Simulation summary

[Ziman's formula (on r2SCAN's electron-phonon coupling, with PBEsol's spin-orbit correction)] LiZr3Te6 in P-31m, spin-orbit: if heavy: d ln ρe-ph/dT at T = 300 K (r2SCAN, SOC-corrected where applicable) = 0.346 % per K
[r²SCAN] tetragonal Y2SiSe (100) in No. 141: E_vac − EF = 3.76 eV
[r²SCAN] Rb2Au3In in Pmma: modulus of rigidity = 18 GPa, Young modulus = 47 GPa
[phonons alone in r2SCAN, at 300 K] orthorhombic La3AgO in No. 63: conduction-electron mean free path at 300 K calculated with r2SCAN plus any correction for spin-orbit interaction = 1.7 nm, phonon-limited electrical resistivity at 300 K = 132.87 μΩ·cm
[HSE] In2Se2S in I41md: volume = 34.4 Å³ per atom
[r²SCAN] orthorhombic SrYScTe4 in No. 62: modulus of rigidity = 23 GPa, Young modulus = 58 GPa
[r²SCAN] monoclinic Pd5Te2 (010) in No. 12: E_vac − EF = 4.78 eV
[Boltzmann equation in r2SCAN] tetragonal ordered BeTe0.5Se0.5 in No. 122: off-diagonal fraction κOD/κL at 300 K (BTE, r2SCAN) = 0.00 %, max/min LTC anisotropy at 300 K (DFT-r2SCAN + BTE) = 1.01, 300 K lattice thermal conductivity (LTC) in the lowest-κ direction from r2SCAN Boltzmann transport calculations = 42.04 W/(m·K), r2SCAN Boltzmann-equation mean phonon linewidth relative to frequency at 300 K = 0.30 %, avg. lattice thermal conductivity (LTC) at 300 K with the r2SCAN meta-GGA = 42.2 W/(m·K)
[r2SCAN+rVV10] AlPSe2S2 in C2: modulus of rigidity = 7 GPa, Young modulus = 18 GPa
[r²SCAN] HfSnO4 in P2/c, (110) surface: specific surface energy = 1.49 J m-2
[r²SCAN] orthorhombic RuBe4 in No. 63: modulus of rigidity = 125 GPa, Young modulus = 302 GPa
[r²SCAN] rhodochrosite (MnCO3) in No. 167, (10-14) facet: ionization energy = 5.68 eV
[r²SCAN] orthorhombic Li3BiO4 in No. 31: modulus of rigidity = 29 GPa, Young modulus = 75 GPa
[r²SCAN] NaCu4S4 in P-3m1: r2SCAN λ⟨ω²⟩ with spin-orbit correction where applied = 88 meV², ω_log = 12.9 meV
[HSE] monoclinic BiBO3 in No. 14: BTE-calculated a-axis lattice thermal conductivity κL at T = 300 K at the HSE06 level = 2.09 W/(m·K), b-axis lattice thermal conductivity at 300 K (HSE06, phonon BTE) = 1.93 W/(m·K), HSE06 lattice thermal conductivity κ_lat in the c direction at 300 K from the phonon Boltzmann equation = 2.16 W/(m·K), mean free path above which phonons carry half of the heat at 300 K (Boltzmann transport, HSE06) = 12.6 nm, HSE06-BTE average κ_lat at 300 K with no isotope scattering = 2.00 W/(m·K), fractional four-phonon scattering rate Γ4/Γ_tot of heat-carrying phonons at 300 K from the HSE06 Boltzmann transport equation (BTE) = 16.6 %
[GGA-PBEsol] orthorhombic TaRhP in No. 62: modulus of rigidity = 88 GPa, Young modulus = 237 GPa